Within HSE06, AuCu4Sn (space group F-43m) is found to have a density of states N(E) averaged over approximately E_F ± 0.4 eV of 0.319 states/eV per atom.
Substitutional Cd on the Al site (site 2 of 2) in D022 NbAl3 (space group I4/mmm) (1 in 27) was studied in AM05 (remark: doubtful: it includes the strain energy of another functional's geometry), where its substitution energy equals 1.09 eV.